## the gas-phase addition RuO4 + H2 → RuO2(OH)2
ωB97M-V//ωB97X-D3(BJ) results
remark: not checked against measurements
ΔHr(T = 298 K): -288.2 kJ/mol
reaction Gibbs free energy (T = 100 °C, p = 1 bar): -254.3 kJ/mol
reaction Gibbs free energy (T = 200 °C, p = 1 bar): -244.9 kJ/mol
reaction Gibbs free energy (T = 300 °C, p = 1 bar): -235.5 kJ/mol
reaction Gibbs free energy (T = 400 °C, p = 1 bar): -226.0 kJ/mol